First-principles data

Task: estimate the r²SCAN result for AuCu8Ag16P7Se32 (space group P1, #1).
Answer: net magnetic moment μ 0.00 μ_B/atom